Computed values

At the r2SCAN+rVV10 level, Ba-doped antipolar orthorhombic Pbca ZrO2 with 3.12% Ba on the cation sites and 1.56% charge-compensating O vacancies on the O sites (film constrained in plane to the (111) net of the polar phase, biaxially strained by +2%, own lowest-energy orientation, alloy modeled by one Zr31BaO63 SQS) shows a mean q_B(Ba) of 1.55 e, a mean q_B(Zr) of 2.69 e and a mean q_B(O) of -1.35 e.